Computed values

1. HfSn4S8Se2 [C2/m], biaxial ε∥ = +3%, (001) plane: r2SCAN+D3(BJ) cell parameter a 23.62 angstrom, lattice parameter b 3.786 angstrom, c lattice constant 8.372 angstrom, mass per unit volume 4.859 g/cm3, average nearest-neighbor distance ⟨dNN⟩ 2.589 angstrom, shortest Se–X distance (X in the first shell) 2.688 angstrom
2. beta-Sn [I41/amd], +1.2% uniaxial strain along [001]: SG4 calculated band gap 0.00 eV; vs lab value: unstrained Sn (I41/amd): band gap = 0 eV (a metal, no gap)
3. RbTlAg2Te2 [P-3m1], ordered, space group P-3m1, 25% unlike pairs: PET-OMAD-S (machine-learned potential) atomic volume 30.7 A^3/atom
4. Ni5PtAl2 [I4/mmm]: HSE06 formation enthalpy -0.58 eV per atom